crystal, symmetry, method, result
lithium gadolinium ruthenium oxide (LiGd₂RuO₆), "P2₁/c, monoclinic", DFT (PBE), formation energy -2.42 eV/atom
CsBi intermetallic, "P4₁22, tetragonal", DFT (PBE), magnetic moment 0.00 μB/atom
lithium gadolinium antimonide (Li₃GdSb₂), "P-3m1, trigonal", DFT (PBE), magnetic moment 0.00 μB/atom
LaRhPb₂ intermetallic, "Cmcm, orthorhombic", r2SCAN meta-GGA, volume 25.3 Å³/atom